Calculated properties

r²SCAN+rVV10//rev-vdW-DF2 predicts that the reaction CO* → C* + O* on Ru(0001) precovered with 5.9 CO per nm² (1.02 nm² cell) (remark: the same calculation in rev-vdW-DF2 missed its lab check on clean surfaces' barriers) has a forward activation barrier from the adsorbed reactant of 2.06 eV, a reverse barrier height, E_b,rev, from products at infinite separation on the surface of 2.32 eV and a change in apparent activation energy relative to the clean surface, both measured from the gas phase of 0.15 eV. r²SCAN+rVV10//rev-vdW-DF2 gives the surface reaction CHNH_ads → CH_ads + NH_ads over Mo(321) (remark: the same calculation in rev-vdW-DF2 missed its lab check) a forward activation barrier from the adsorbed reactant of 0.60 eV.